We ran r2SCAN+rVV10//rev-vdW-DF2 on I loss from cyclic C(CH2CH3)(SiI)CHCHCHCH* to cyclic C(CH2CH3)(Si)CHCHCHCH* and adsorbed I on Si-terminated CoSi2(111) (remark: not checked against measurements) and found that its reaction energy at infinite separation of the adsorbed species is -0.52 eV.